{"formula": "zinc blende ZnO with Be on 33.3% of the cation sites", "case": "stress-free, one quasi-random Zn32Be16O48 cell", "xc": "HSE06 on r2SCAN+rVV10 geometries", "remark": "this method missed its lab check", "calculated energy band gap (counting any defect levels) [eV]": 3.58}